EtSH adsorbed on bare Si(111), with adatoms and rest atoms (2×2), molecularly adsorbed at 0.65 per nm²
functional: r2SCAN+rVV10
remark: at best metastable, as a reacted form is lower in r2SCAN+rVV10
shortest S-Si bond length between adsorbate and surface: 2.49 Å
largest-magnitude change in S-C bond length on adsorption (signed): 0.014 Å